Calculated properties

Formula; Case; Functional; Remark; ωim of C in the fixed host, lowest of three modes [cm⁻¹]; Middle of the three C normal-mode frequencies in a rigid host [cm⁻¹]; Carbon vibrational wavenumber in the fixed host (highest of three modes) [cm⁻¹]
single C atom inserted into amorphous Ti47N33O20; in one cell, at the highest saddle of the easiest endless path, with nearby atoms N 1.83, Ti 1.95, Ti 1.96, Ti 2.11, Ti 2.13 Å away; DFT-r2SCAN; a learned potential made the glass; 378; 569; 793
an extra C atom in amorphous MoN; in one cell, at the highest saddle of the easiest endless path, with nearby atoms N 1.95, N 1.97, Mo 2.01, Mo 2.10, Mo 2.15 Å away; DFT-r2SCAN; a learned potential made the glass; 315; 415; 685